First-principles data

- AlSiSe (R-3m): HSE06 calculated band gap Eg 1.9 eV